{"compound": "clean NiSi(010) (Pnma setting, b the shortest axis)", "system": "surface Si atom (bonded to 4 Ni and Si, and to O of the adsorbate; level with the adsorbate-free surface's top heavy atom) beside intact adsorbed dicobalt hexacarbonyl tert-butylacetylene, coverage 0.44 per nm²", "method": "RPBE ΔSCF on r2SCAN+rVV10 geometries", "remark": "its lab check passed, but had no case like this; the thin slab distorts; the surface is metastable, as it has a lower form; partly dissociated, with a bond stretched by over 18%; a bond of the surface opens", "Si 2p3/2 core-level binding energy relative to EF (calibrated against one experimental peak) [eV]": 99.98, "silicon 2p3/2 core-electron binding energy shift (ΔCEBE) from the same level in the substrate [eV]": 0.30}
{"compound": "β-Si3N4(0001) with 6.0 NH2 and 6.0 NH per nm²", "system": "Si atom (in a molecule with no bond to the surface; bonded to 2 H and 2 N) of intact adsorbed SiH2(NHtBu)2, coverage 0.67 per nm²", "method": "r2SCAN ΔSCF on r2SCAN+rVV10 geometries", "remark": "its lab check passed, but had no case like this", "Si 2p3/2 core-level binding energy (CLBE, from the surface's pre-adsorption vacuum level, aligned to one measured peak) [eV]": 105.16, "silicon 2p3/2 core-electron binding energy shift (ΔCEBE) from the same level in the substrate [eV]": 0.49, "initial-state component of the Si 2p3/2 binding energy shift with respect to the substrate line [eV]": -0.11, "core-hole screening contribution to the Si 2p3/2 BE shift relative to the substrate signal [eV]": 0.60}
{"compound": "a-SiO2 carrying 2.1 trimethylsilyloxy groups and 2.1 OH per square nanometre", "system": "surface Si atom (bonded to O and 2 C, and to O of the adsorbate; 1.7 Å below the adsorbate-free surface's top heavy atom) beside reacted acetylacetone (enol) (turned into C6H11O2 (with CH3 from the slab, on Si)), coverage 0.69 per nm²", "method": "HSE06 ΔSCF on r2SCAN+rVV10 geometries", "remark": "its lab check passed, but had no case like this; one small patch, and a learned potential made the glass; the surface is metastable, as it has a lower form; other products may be lower", "Si 2p3/2 core-level binding energy (CLBE, from the surface's pre-adsorption vacuum level, aligned to one measured peak) [eV]": 106.26, "silicon 2p3/2 core-electron binding energy shift (ΔCEBE) from the same level in the substrate [eV]": -2.16}
{"compound": "Si0.5Ge0.5(100)-(2×1) slab whose dimer atoms each carry one Cl", "system": "surface Si atom (bonded to Cl and Si, and to 2 O of the adsorbate; 1.6 Å below the adsorbate-free surface's top heavy atom) beside reacted RuO4 (split into O2Ru (on Ge and Si), O (on Ge and Si) and O (on Si)), coverage 0.82 per nm²", "method": "PBEsol ΔSCF on r2SCAN+rVV10 geometries", "remark": "its lab check passed, but had no case like this; one random arrangement of the alloy; other products may be lower", "Si 2p3/2 core-level binding energy (CLBE, from the surface's pre-adsorption vacuum level, aligned to one measured peak) [eV]": 107.07, "silicon 2p3/2 core-electron binding energy shift (ΔCEBE) from the same level in the substrate [eV]": 1.70}